{"formula": "HfRuIrIn", "sg": "F-43m, cubic", "xc": "r2SCAN", "atomic volume [Å³ per atom]": 17}
{"formula": "Ti2CuBi3", "sg": "P-4m2, tetragonal", "xc": "r2SCAN", "magnetisation μ0M [T]": 0.077, "spin polarization P at the Fermi energy [%]": 4}
{"formula": "TaNbPtAu", "sg": "P4mm", "xc": "r2SCAN", "reflectivity (450 nm) [%]": 51, "reflectivity (550 nm) [%]": 55, "reflectivity (633 nm) [%]": 52, "reflectivity (650 nm) [%]": 52}
{"formula": "Y3Au4Ge2Si2", "sg": "Immm", "xc": "r2SCAN", "imaginary part of the interband dielectric function at 0.5 eV": 44, "imaginary part of the interband dielectric function at 0.75 eV": 19, "imaginary part of the interband dielectric function at 1 eV": 23, "imaginary part of the interband dielectric function at 1.25 eV": 18, "imaginary part of the interband dielectric function at 1.5 eV": 22, "imaginary part of the interband dielectric function at 2 eV": 21}
{"formula": "Ca3AlSn2", "sg": "Pnma", "xc": "r2SCAN", "n(Al 3p) per atom summed over filled states": 2.6, "EF-referenced center of mass of the occupied Al 3p partial DOS [eV]": -2.85, "n(Sn 5s) per atom summed over filled states": 1.5, "EF-referenced center of mass of the occupied Sn 5s partial DOS [eV]": -7.25, "n(Sn 5p) per atom summed over filled states": 3.9, "EF-referenced center of mass of the occupied Sn 5p partial DOS [eV]": -1.86}
{"formula": "Cr2AsTe6", "sg": "P-31m, trigonal", "xc": "r2SCAN+rVV10", "net magnetization [Bohr magnetons per atom]": 0.0}
{"formula": "TiTa2Rh9", "sg": "P4/mmm, tetragonal", "xc": "r2SCAN", "elastic constant C11 [GPa]": 429, "elastic constant C12 [GPa]": 197, "elastic constant C13 [GPa]": 197, "elastic constant C33 [GPa]": 427, "elastic constant C44 [GPa]": 196, "elastic constant C66 [GPa]": 198}
{"formula": "LaMg2GeN", "sg": "Cmcm, orthorhombic", "xc": "r2SCAN", "imaginary part of the interband dielectric function at 3 eV": 12, "imaginary part of the interband dielectric function at 5 eV": 9.6}